DFT results

reaction CH3OH* → CH3* + OH* on Ru(0001) precovered with 1.9 (EtCp) per nm², supercell area of 1.59 nm²; rev-vdW-DF2 (remark: this method missed its lab check on clean surfaces' barriers; a structure isn't fully relaxed; it binds differently on the clean surface; the clean surface's cell may differ in width); energy of the transition state less that on the clean surface, both relative to the gas: 0.01 eV
the reaction H2* → 2 H* on Mo(110) precovered with 8.9 Cl per nm², 1.12 nm² cell; optB88-vdW//rev-vdW-DF2 (remark: the same calculation in rev-vdW-DF2 missed its lab check on clean surfaces' barriers; it binds differently on the clean surface); energy of the transition state less that on the clean surface, both relative to the gas: 0.88 eV